r2SCAN meta-GGA gives Ag3In4O8 in P2/m, no. 10 (remark: the magnetic order is undecided) a largest atomic magnetic moment of 0.06 μ_B, a μ_0M_s of 0.02 T, a magnitude of the spin polarization at the Fermi level of 17 % and a FM stabilisation energy against the most favourable competing order of 0.0 meV per magnetic atom.